First-principles data

a C dangling bond (backed by three Si) near the interface of SiO2 on the polar faces of 4H-SiC (model 2), 1.0 Å into the 4H-SiC from interface 2, the C face, (000-1), of 4H-SiC against SiO2 by HISS (remark: one site in one model; one charge is only metastable; the same calculation in HSE06 failed its lab check) → Et − Ev (+1/0), 4H-SiC -0.24 eV